| crystal | case | functional | remark | isotropic part of the ¹¹⁵In hyperfine tensor [MHz] | ¹¹⁵In hyperfine interaction along the principal axis of weakest coupling [MHz] | ¹¹⁵In hyperfine interaction along the principal axis of second-strongest coupling [MHz] | principal ¹¹⁵In hyperfine coupling constant of greatest magnitude [MHz] |
|---|---|---|---|---|---|---|---|
| amorphous In-Ga-Zn oxide (In:Ga:Zn = 1:1:2) | In atom (neighbours O at 2.07, 2.13, 2.14, 2.18 and 2.21 Å; nearest metal In at 3.05 Å; 4.52 Å from the defect) at an O vacancy (charge +1; the missing O was bonded to 2 In and 2 Zn; nearest metals Zn at 2.0 Å, In at 2.1 Å, In at 2.3 Å, Zn at 2.4 Å and In at 3.2 Å) | DFT-r2SCAN | not checked against measurements; a learned potential made the glass; this method's Ga and In couplings were 30 to 70% too small in two measured radicals; the isotropic part lacks core polarization; this form is never the stable one in HSE06 | 117 | 115 | 115 | 120 |